When Cl-saturated Ge(111) (one Cl bonded to each top Ge atom) after 9.6 Cl per nm² has been adsorbed (A = 1.25 nm² per surface cell) is calculated with r2SCAN+rVV10 (remark: a rebuilt layer, which a real surface needn't reach; from a provisional projection), the mean ICOHP of the intact back bonds to Ge before the modification (surface Ge bonded to 1 Cl of the added atoms) is -5.23 eV and the mean ICOHP of the intact back bonds to Ge after the modification (surface Ge bonded to 1 Cl of the added atoms) is -5.25 eV.